RbLiCuF6 (space group Imma, no. 74) / r²SCAN shifted to the HSE06 gap / photon energy hν at the 10 per micron onset of direct absorption: 0.73 eV / η_max of an ideal 0.5 μm thick solar cell (direct transitions only): 15.3 %
La3In5O12 (space group Ia-3d, no. 230) / r²SCAN shifted to the HSE06 gap / photon energy hν at the 10 per micron onset of direct absorption: 4.49 eV / coefficient of direct absorption for 589 nm light: 0.00 per μm / η_max of an ideal 0.5 μm thick solar cell (direct transitions only): 0.2 %